First-principles data

AlSb (F-43m), +3% uniaxial strain along [001], other dimensions held by DFT (PBEsol) => computed lowest direct bandgap 1.174 eV; vs observed: unstrained AlSb (zincblende, F-43m): smallest direct gap = 2.22 eV (298 K, electroreflectance)
hcp lutecium, -2% uniaxial strain along [0001] by DFT (PBE) => density of states within about 0.2 eV of the Fermi energy 1.615 states/eV per atom, mean Fermi speed 3.230 10⁵ m/s, E_strained − E_unstrained 3.298 meV atom⁻¹, uniaxial stress (tension positive) -1.894 GPa
ordered Ga0.5Al0.5N (P4/mmm) by DFT (PBEsol) => unit-cell parameter a 2.928 angstrom, unit-cell edge length c 4.145 angstrom, theoretical density 5.826 g/cm^3, mean nearest-neighbour distance 2.071 angstrom, shortest Ga–neighbor distance in the first coordination shell 2.071 angstrom, longest Ga–X distance (X = first-shell neighbor) 2.073 angstrom
rocksalt lanthanum monotelluride (Fm-3m), at 1.5 GPa by r2SCAN meta-GGA => room-temperature resistivity 27.5 μΩ-cm; vs observed: LaTe (NaCl type, Fm-3m) at ambient pressure: resistivity = 50 μΩ cm